First-principles data

Compound & System & Method & Remark & Result \\
\hline
gaseous ZnEt2(AsH3) & name: (arsine)diethylzinc & ωB97M-V//ωB97X-D3(BJ) & not checked against measurements; the ion is at best metastable & adiabatic electron affinity -0.29 eV; anion vertical electron detachment energy (VEDE) 1.14 eV \\
Si & magnesium at a substitutional site, defect charge 0, total spin 1, approximate point group C3v & DD-PBE0 on HSE06 geometries & - & total net spin on magnesium atoms 0.20 electrons; total net spin on silicon atoms 1.80 electrons \\